The 119Sn Mössbauer spectrum of Y2PtSn [P21/m] was studied in r2SCAN meta-GGA, where its δ(Sn) relative to CaSnO3 or SnO2 equals 1.82 mm/s, its ΔE_Q(Sn) equals 0.45 mm/s, its EFG V_zz (Sn) equals -5.09 ×10²¹ V/m² and its asymmetry parameter η of the Sn EFG tensor equals 0.67.